{"compound": "HfZrN", "space_group": "No. 65", "system": "-2% uniaxial deformation along [010]", "method": "vdW-DF-cx", "density of electronic states g(E) within roughly 0.2 eV on either side of the Fermi level [states/eV per atom]": 0.465, "total energy per atom referenced to zero strain [meV/atom]": 6.303, "uniaxial stress (tension positive) [GPa]": -6.577}